Calculated properties

tetragonal YTaCo4B4 [P4/mmm], neutral Co-site vacancy, 40-atom host supercell, chemical potentials taken from the elemental phases
functional: HSE06
remark: doubtful: it includes the strain energy of another functional's geometry
ΔEf: 2.7 eV

Pd4Au3In2 [C2/m], neutral Au vacancy (next to 3 Au, 3 In and 6 Pd), 36-atom cell, from the pure elements
functional: r2SCAN+D3(BJ)-ATM
ΔEf: 1.0 eV

trigonal In3As2Sb [P-3m1], neutral Cu interstitial, 24-atom host supercell, chemical potentials taken from the elemental phases
functional: LDA
ΔEf: 0.0 eV

cubic MgLa7 [Fm-3m], neutral La-site vacancy (next to 10 La and 2 Mg), supercell of 32 atoms, under magnesium-rich conditions
functional: HSE06
remark: doubtful: it includes the strain energy of another functional's geometry
ΔEf: 1.5 eV

trigonal LaSc2NO2 [P-3m1], neutral C interstitial, 54-atom host supercell, chemical potentials taken from the elemental phases
functional: r²SCAN
ΔEf: 3.9 eV

Sc4Ru3Ga [R-3m], neutral Sc vacancy (next to 1 Ga, 7 Ru and 6 Sc), 32-atom cell, from the pure elements
functional: r²SCAN
remark: doubtful
ΔEf: 2.5 eV

orthorhombic BaLaAuTe3 [Cmcm], neutral La-on-Au antisite, 36-atom host supercell, chemical potentials taken from the elemental phases
functional: SevenNet-0 (machine-learned potential)
ΔEf: -1.2 eV

tetragonal La2AuAl7 [P4mm], neutral Au-site vacancy, 40-atom host supercell, chemical potentials taken from the elemental phases
functional: SevenNet-0 (machine-learned potential)
ΔEf: 2.0 eV

tetragonal Pd5AuCu2 [I4/mmm], neutral Au-site vacancy, 32-atom host supercell, chemical potentials taken from the elemental phases
functional: r²SCAN
ΔEf: 1.4 eV

cubic Zr7Te [Fm-3m], neutral H interstitial, supercell of 32 atoms, under zirconium-rich conditions
functional: r²SCAN
ΔEf: -0.5 eV

orthorhombic Ag11CuSn3Sb [Pmm2], neutral Sb-on-Sn antisite (next to 11 Ag and 1 Cu), 32-atom host supercell, chemical potentials taken from the elemental phases
functional: r²SCAN
ΔEf: 0.1 eV

monoclinic InAl3As3Sb [C2], neutral As-site vacancy (next to 2 Al and 2 In), 48-atom host supercell, chemical potentials taken from the elemental phases
functional: rev-vdW-DF2
remark: doubtful: it includes the strain energy of another functional's geometry
ΔEf: 2.5 eV

HgZnSSe [Cm], neutral Hg vacancy (site 2 of 3), 48-atom cell, from the pure elements
functional: vdW-DF2
remark: doubtful: it includes the strain energy of another functional's geometry
ΔEf: -0.9 eV

hexagonal sodium phosphide, neutral P-site vacancy, supercell of 24 atoms, under phosphorus-rich conditions
functional: BLYP
ΔEf: 3.2 eV

tetragonal SrPd2ZnGa [I-4m2], neutral Sr-site vacancy, 25-atom host supercell, chemical potentials taken from the elemental phases
functional: OFR2
remark: doubtful: it includes the strain energy of another functional's geometry
ΔEf: 3.6 eV

Pd4Ag3Te [I4/mmm], neutral Ag-on-Te antisite, 32-atom cell, from the pure elements
functional: MS-B86bl
remark: doubtful: it includes the strain energy of another functional's geometry
ΔEf: 0.7 eV

Ba5As2 [P-1], neutral As vacancy, 28-atom cell, As-rich
functional: HSE06
remark: doubtful: it includes the strain energy of another functional's geometry
ΔEf: 3.4 eV

monoclinic LaBiO3 [P2_1/c], neutral O self-interstitial, 40-atom host supercell, chemical potentials taken from the elemental phases
functional: MACE-MPA-0+D3(BJ) (machine-learned potential)
ΔEf: -1.4 eV

rhombohedral ordered Cs1.5Na1.5As [R-3m], neutral Cs-site vacancy (13-fold site), 32-atom host supercell, chemical potentials taken from the elemental phases
functional: LDA
remark: doubtful: it includes the strain energy of another functional's geometry
ΔEf: 1.4 eV

cubic WPt12 [Im-3], neutral C interstitial, supercell of 26 atoms, under tungsten-rich conditions
functional: SevenNet-l3i5 (machine-learned potential)
ΔEf: 2.0 eV

monoclinic FeB2O4 [C2/c], neutral B-on-Fe antisite, 28-atom host supercell, chemical potentials taken from the elemental phases
functional: optPBE-vdW
remark: not the ground state; doubtful: it includes the strain energy of another functional's geometry
ΔEf: 2.6 eV

tetragonal IrCoNi4Al6 [I4mm], neutral Co-on-Ni antisite (site 1 of 4), 24-atom host supercell, chemical potentials taken from the elemental phases
functional: LDA
remark: doubtful: it includes the strain energy of another functional's geometry
ΔEf: 0.1 eV

Sn4As3S [Cmmm], neutral S-on-Sn antisite (next to 5 As and 1 S), 32-atom cell, from the pure elements
functional: HSE06
remark: doubtful: it includes the strain energy of another functional's geometry
ΔEf: 0.8 eV

tetragonal BaMg2P2 [I4/mmm], neutral Ba-site vacancy, 45-atom host supercell, chemical potentials taken from the elemental phases
functional: PET-OMAD-S (machine-learned potential)
ΔEf: 4.0 eV